Simulation summary

the mean of r²SCAN and BEEF-vdW gives an O adlayer on a monolayer Ti film on Re(0001) under an imposed strain of +2% (remark: may be unconverged) a ΔΦ at 1/4 ML of 0.19 eV.
the mean of r²SCAN and BEEF-vdW predicts that oxygen on Hf(0001) at +1.5% strain (remark: may be unconverged) has a ΔΦ at 1/4 ML of -0.30 eV.